DFT results

According to rev-vdW-DF2, interstitial S inside the layer in free-standing monolayer 1T-ZrS2 (remark: the same atoms are lower as another defect; depends on the cell's size; not checked against measurements) has a binding energy of the free neutral atom to the sheet (positive if bound) of 0.20 eV.